DFT results

NaBrF$_2$ (P6$_3$/mmc) / AM05 / average electron effective mass 0.86 m_0
Ca$_2$SbH (P4/nmm) / WC / average electron effective mass 0.48 m_0
NiSiGe (F-43m) / PET-OMat-S (machine-learned potential) / bulk modulus B$_0$ 131 GPa
HgPb$_3$S$_3$Se (R3m) / DFT (PBEsol) / lowest optical-branch frequency at the BZ center (negative for an imaginary mode) 39.49 1/cm
In$_2$Al$_3$As$_4$Sb (Cm) / DFT (r2SCAN) (remark: without LO-TO splitting) / highest optical phonon frequency at Γ 351 1/cm
Rb$_2$Sb$_2$STe$_3$ (P1) / hybrid DFT (HSE06) / calculated E$_{gap}$ 1.81 eV
KAuCl2 (R-3m) / PBEsol+D3(BJ) (remark: doubtful: it relaxed to a cell whose proportions differ from the given one's by over 8%) / E$_{form}$ -1.05 eV/atom
ZnSnCl$_6$ (R$\bar{3}$) / DFT (PBEsol) / V/N 22.7 Å³/atom
TaPt2 (Cmcm) / AM05 / E$_{form}$ -0.75 eV/atom
Li$_3$Lu$_2$ScPt$_3$Sn$_3$ (Imm2) / hybrid DFT (HSE06) / E$_{form}$ -1.06 eV/atom
Ni3InAl2 (P4/mmm) / r2SCAN+rVV10 / E$_{form}$ -0.49 eV/atom
δ-AuSn (P6$_3$/mmc), ε$_{biax}$ = +2.4% in the (0001) plane, all other strains zero / hybrid DFT (HSE06) (remark: doubtful) / strain energy 13.71 meV/atom